Computed values

Crystal, Space group, System, Functional, Remark, Result
Ga vacancy near the GaN(11̄00)/SiO₂ interface, -, "1.5 Å into the GaN from interface 2, site bonded to 4 N", TASK, one site in one model; the defect moves or rebonds away from this site; the same calculation in HSE06 missed its lab check, "E(+3/+1) − E_V, with E_V of GaN 0.30 eV; E(+1/0) − E_V, with E_V of GaN 0.26 eV"
dinickel silicide, "Pnma, No. 62", "migration of the beryllium interstitial, cell setting with b < a < c", optB86b-vdW on r2SCAN geometries, not checked against measurements, "activation energy for migration in the [010] direction 0.58 eV; migration barrier within the (100) plane 0.84 eV; activation energy for migration in three dimensions 0.86 eV; formation energy of the highest transition state for Be migration, referenced to bulk Be 2.62 eV"
"amorphous multicomponent oxide with In, Ga and Zn cations in a mole ratio of 3:2:1", -, "O atom (bonded to 3 In and 1 Ga at 1.96 to 2.32 Å), pristine structure from quench run 4", HSE06 on r2SCAN geometries, such values missed their lab check; a learned potential made the glass, ¹⁷O quadrupolar coupling constant C_Q 2.32 MHz
InAlP₂ (P-4m2) with 6.25% of the P sites occupied by S (1.4×10²¹ cm⁻³), -, "ordered alloy, periodic dopants in charge state q = 0, undoped lattice parameters from r2SCAN, w/o SOC", HSE06 on r2SCAN geometries, not checked against measurements, ratio of free-electron concentration to dopant concentration 1; computed energy gap of the pure host crystal 2.266 eV
monoclinic HfO2, P21/c, "Ta on Hf's site next to interstitial N, charge +1, spin 1/2, about C1 symmetry, nucleus: Ta with 7 O at 2.00 to 2.27 Å and 1 N at 2.10 Å, part of the defect, 2.1 Å from the atom with the most spin", HSE06, transition-metal guests' couplings missed their lab check; this charge is never the stable one; the isotropic part lacks core polarization; in a test radical the isotropic part was over 25% off the all-electron value, ¹⁸¹Ta anisotropic hyperfine parameter b (A∥ = a + 2b) 1.72 MHz
β-Si3N4, P63/m, "Al on Si's site next to Al on Si's site, in its lowest form at each charge", HSE06, the supercell may bias an open shell's anisotropy; not checked against measurements, "(0/-1) charge transition level above the VBM at -1.5% hydrostatic volume change 0.617 eV; (0/-1) charge transition level above the VBM at +1.5% hydrostatic volume change 0.480 eV; thermodynamic transition level ε(0/-1) relative to the valence band maximum under -2% biaxial strain in the (001) plane 0.478 eV; thermodynamic transition level ε(0/-1) relative to the valence band maximum under +2% biaxial strain in the (001) plane 0.682 eV; (0/-1) charge transition level above the VBM at -1% strain under uniaxial stress along [100], most favorable defect orientation 0.535 eV; (0/-1) charge transition level above the VBM at +1% strain under uniaxial stress along [100], most favorable defect orientation 0.560 eV"
[MoO(SO₄)(OH)(H₂O)₃] species in an aqueous medium, -, "octahedral, doublet, ligand bound by 1 sulfuryl O; ligand, in any protonation state: sulfate", B3LYP-D4/C-PCM with 12 explicit outer waters, -, average bond length between Mo and the ligand's sulfuryl O atoms 2.031 Å; mean Mo–oxo bond distance 1.677 Å; average molybdenum–hydroxide bond distance 1.916 Å; Mo–water bond distance (avg.) 2.186 Å; number of solute–outer water hydrogen bonds with the solute as donor 5; count of accepted hydrogen bonds from outer-sphere water 5
Langmuir–Hinshelwood step ZrCpCl3* + Al(CH₃)₂Cl* → ZrCpCl2* + Al(CH₃)₂Cl₂* on D0_23-type ZrAl₃(110) with Al termination, -, -, RPBE//rev-vdW-DF2, further bonds break past the saddle, activation energy E_a (reference: reactants adsorbed separately) 1.18 eV
ordered Hf₀.₅Zr₀.₅O₂, "Cmmm, No. 65", substitutional potassium on the hafnium site (KHf), r2SCAN with HSE06 band edges + a polaron self-interaction correction, -, "zero-phonon line energy E_ZPL for capture of an electron by the defect with charge -2 4.22 eV; reorganisation energy λ for electron capture by a centre of charge -2 1.49 eV; ⟨ħω⟩ (e⁻ capture, initial q = -2) 52 meV; lower bound on the HR factor for electron capture at charge -2 28.4; classical electron capture barrier ΔE_b (initial charge -2) 1.25 eV; PL band width W(300 K) for electron capture by the -2 state 0.75 eV"
"Ba/W co-substituted Pca2₁ HfO₂ (Ba on 3.12% of cation sites, W on 3.12% of cation sites)", -, "stress-free, one Hf₃₀BaWO₆₄ SQS, monodomain, 1 = long axis, 3 = polarization direction with fluorite as the nonpolar reference", r2SCAN, not checked against measurements, C11 293 GPa; C22 382 GPa; C33 368 GPa; C23 129 GPa; C13 82 GPa; C12 118 GPa
amorphous InGaZnO4 of low density (5.53 g/cm³), -, "O atom (of a hydroxyl; neighbours In at 2.19 Å (which has 6 O), In at 2.20 Å (6 O), Zn at 2.27 Å (4 O); H at 0.981 Å; 0.98 Å from the defect) at interstitial H (charge +1; as a hydroxyl; nearest metals In at 2.6 Å, In at 2.6 Å, Zn at 2.8 Å, Ga at 3.0 Å and Ga at 3.0 Å)", r2SCAN with half a core hole, such values missed their lab check; a learned potential made the glass, shift in the O K-edge absorption threshold with respect to the same atom without the defect 2.39 eV; O K-edge absorption centroid shift relative to the same atom without the defect 1.24 eV
Ge–O bond cleavage in Ge(SiH₃)₃-OH (a cluster model of SiGe) by HF together with H₃O⁺ in aqueous solution, -, "with 3 extra water molecules treated explicitly, 1 mol L⁻¹ preassembled etchant, via an associative pathway", PBE0-D3(BJ)/SMD//B3LYP-D4, "this method missed its lab check; rough, as its top isn't a saddle", "overall free-energy barrier ΔG‡ (25 °C, largest climb from the reactants or any earlier minimum) 36.9 kJ/mol; log10 k (Eyring, per bond, k in s⁻¹, 25 °C, 1 M preassociated etchant) 6.3"
dissociation of adsorbed MoOI₄ into MoI₄* and O* on Si-terminated Mo₅Si₃(110), -, -, r2SCAN+rVV10//rev-vdW-DF2, "the same calculation in rev-vdW-DF2 missed its lab check; the barrier may be far too high, as the path may not begin at the reactant's lowest pose", "energy barrier for the surface reaction from the adsorbed initial state 0.63 eV; transition-state level on the energy profile, with the gas-phase reactant as zero -4.28 eV"
amorphous oxide of Ga and Zn in the atomic ratio 1:5, -, "O atom (bonded to 4 Zn; 3.85 Å from the defect) at interstitial H (charge +1; as a hydroxyl; nearest metals Zn at 2.4 Å, Zn at 2.4 Å, Zn at 2.5 Å, Zn at 2.6 Å and Zn at 2.8 Å)", r2SCAN, "not checked against measurements; a learned potential made the glass; includes a lasting rearrangement of the glass; without the cell's charged background, about 0.2 eV higher per unit of positive charge; with the core hole its sign may differ", "O 1s binding energy shift in the initial-state approximation, relative to the O mean in the pristine film 0.01 eV; defect-induced initial-state shift in the O 1s binding energy of the same atom -0.02 eV"
first transition state in the aqueous oxidation of the Si-H bond of SiH(OH)2-H by peracetic acid, -, "3 further explicit waters, etchant at 1 mol/L, multistep oxidation; at this point: Si-O forms and 3 H transfers", B3LYP-D4/C-PCM, -, r(Si–H_leaving) 1.483 Å; imaginary-mode frequency ν_i (magnitude) 591 cm⁻¹; bond-forming Si–O distance 1.936 Å; entering group–reaction centre–leaving group angle 86 deg
aluminium nitride, -, "nitrogen–yttrium complex (Nᵢ–Y_Al), charge +2, spin 1/2, about C1 symmetry, nucleus: N with 1 N at 1.19 Å, 1 Al at 1.88 Å and 1 Y at 2.35 Å, part of the defect and with the most spin", r2SCAN on HSE06 geometries, -, C_Q(¹⁴N) 4.23 MHz; spin density integrated over the atom's Voronoi cell 0.520 electrons